Simulation summary

adsorbate-free Mo(110), surface Mo atom (bonded to H and 10 Mo, and to C of the adsorbate; level with the adsorbate-free surface's top heavy atom) beside the adsorbed product of the step Et* → CH2=CH2* + H* (earlier: Et is adsorbed alone), areal coverage of 0.89 per square nanometer
functional: PBEsol ΔSCF on r²SCAN+rVV10 geometries
remark: the product may have lower forms
Mo 3d5/2 core-level binding energy relative to EF (calibrated against one experimental peak): 227.72 eV
EB(Mo 3d5/2) − EB(substrate Mo 3d5/2): -0.18 eV

adsorbate-free W(110), Mo atom (in MoO2; bonded to 2 O, and to 3 W of the surface) of the adsorbed product of the step MoO2Cl* → MoO2* + Cl* (earlier: MoO2Cl2 dissociates at its bond to Cl), areal coverage of 0.88 per square nanometer
functional: r²SCAN ΔSCF on r²SCAN+rVV10 geometries
remark: its lab check passed, but had no case like this; its calibration, in a metal, may not carry over; the product may have lower forms; less sure for a transition metal in a compound
Mo 3d5/2 core-level binding energy relative to EF (calibrated against one experimental peak): 227.30 eV

adsorbate-free Ru(0001), Mo atom (bonded to 6 F, and to Ru of the surface) of intact adsorbed MoF6, areal coverage of 0.99 per square nanometer
functional: RPBE ΔSCF on r²SCAN+rVV10 geometries
remark: its lab check passed, but had no case like this; its calibration, in a metal, may not carry over; at best metastable, as a reacted form is lower; less sure for a transition metal in a compound
Mo 3d5/2 core-level binding energy relative to EF (calibrated against one experimental peak): 230.26 eV